Formula & Space group & Functional & Remark & ΔEf [eV/atom] \\
\hline
HfVO4 & Pmn21 & SCAN & doubtful: it includes the strain energy of another functional's geometry & -3.26 \\